Simulation summary

r²SCAN predicts that scandium iron silicide (Sc$_3$FeSi$_3$) (No. 12) (elements: metals) has a lowest E$_f$ (antisite pair) of 2.16 eV.

r²SCAN gives L12 MnPt3 (Pm-3m) (elements: metals) a lowest E$_f$ (antisite pair) of 1.21 eV.

r²SCAN predicts that intermetallic YCoAl$_2$ (No. 63) has a lowest E$_f$ (antisite pair) of 1.11 eV.

r²SCAN predicts that Cd$_2$ZnTe$_2$Se (No. 36) has a lowest E$_f$ (antisite pair) of 0.11 eV.

r²SCAN predicts that RbAl2Ge2 (I4/mmm) has a lowest E$_f$ (antisite pair) of 1.42 eV.

r²SCAN+rVV10 predicts that Dy2AuBi4 (P-4m2) (remark: another defect is cheaper) has a lowest E$_f$ (antisite pair) of 1.59 eV.

r²SCAN gives intermetallic Mn$_4$Co$_3$ (No. 139) (elements: metals) a lowest E$_f$ (antisite pair) of -0.78 eV.

HSE gives Ag$_2$CdSiSe$_2$S$_2$ (No. 7) (elements: metals) a lowest E$_f$ (antisite pair) of 0.24 eV.

r²SCAN predicts that Zr$_2$Fe$_2$Ge$_2$C (No. 12) has a lowest E$_f$ (antisite pair) of 2.72 eV.

r²SCAN+rVV10 predicts that CdSn2Te3 (P-3m1) (elements: metals) has a lowest E$_f$ (antisite pair) of -0.07 eV.

r²SCAN gives Ag$_2$BeGeS$_4$ (No. 82) a lowest E$_f$ (antisite pair) of 1.10 eV.

r²SCAN+U predicts that normal spinel magnesium orthostannate (No. 227) has a lowest E$_f$ (antisite pair) of 1.59 eV.

r²SCAN predicts that intermetallic TaMn$_2$ (No. 194) has a lowest E$_f$ (antisite pair) of 0.95 eV.

r²SCAN+rVV10 predicts that potassium sodium selenide (KNaSe) (No. 129) (elements: metals) has a lowest E$_f$ (antisite pair) of 0.90 eV.

r²SCAN+U gives cobalt(II) antimonate (CoSb$_2$O$_6$) (No. 162) a lowest E$_f$ (antisite pair) of 3.25 eV.

r²SCAN gives intermetallic Ca$_3$MgPt$_8$ (No. 160) a lowest E$_f$ (antisite pair) of -0.07 eV.